Compound & Space group & Method & Calculated band gap E$_g$ [eV] \\
\hline
Sc$_2$Ti$_3$Co$_2$ & #12 & r2SCAN meta-GGA & 0.00 \\
VAl$_{28}$ & #217 & r2SCAN meta-GGA & 0.00 \\
AgPdO$_2$ & #12 & HSE06 hybrid DFT & 1.39 \\
Y$_2$Cu$_4$ZnGe$_3$ & #115 & HSE06 hybrid DFT & 0.00 \\